First-principles data

[CCSD(T)//ωB97X-D3(BJ)] gas-phase dissociative electron attachment e⁻ + Si(nPr)Cl3 → Si(nPr)Cl2⁻ + Cl (remark: not checked against measurements): thermochemical threshold Eth(0 K) = 2.56 eV
[B2GP-PLYP-D3(BJ)//ωB97X-D3(BJ)] gas-phase ion-pair formation e⁻ + SiH2(SMe2) → SiH2⁻ + Me2S⁺ + e⁻ (remark: not checked against measurements): thermochemical threshold Eth(0 K) = 8.64 eV
[PBE0-D3(BJ)//ωB97X-D3(BJ)] gas-phase ion-pair formation e⁻ + AlEt3 → AlEt2⁺ + C2H5⁻ + e⁻ (remark: not checked against measurements): thermochemical threshold Eth(0 K) = 9.55 eV
[r²SCAN-D4//ωB97X-D3(BJ)] gas-phase electron-impact dissociative ionization W(CO)5(NH3) + e⁻ → NH3⁺ + W(CO)5 + 2e⁻ (remark: not checked against measurements): thermochemical threshold Eth(0 K) = 11.38 eV
[CCSD(T)//ωB97X-D3(BJ)] the gas-phase ion-pair formation e⁻ + GeHMe2 → GeHMe⁺ + CH3⁻ + e⁻ (remark: not checked against measurements): thermochemical threshold Eth(0 K) = 10.52 eV
[ωB97M-V//ωB97X-D3(BJ)] dissociative attachment process e + TeO3 → O + TeO2⁻ in the gas phase (remark: not checked against measurements; unsure, as CCSD(T) disagrees): thermochemical threshold Eth(0 K) = -0.62 eV
[B2GP-PLYP-D3(BJ)//ωB97X-D3(BJ)] gas-phase dissociative ionization e⁻ + RuCpMe(CO)2 → RuMe(CO)2 + Cp⁺ + 2 e⁻ (remark: not checked against measurements): thermochemical threshold Eth(0 K) = 12.80 eV
[r²SCAN-D4//ωB97X-D3(BJ)] the gas-phase dissociative ionization e⁻ + GeCl(NH2)2 → Ge(NH2)2 + Cl⁺ + 2 e⁻ (remark: not checked against measurements): thermochemical threshold Eth(0 K) = 15.25 eV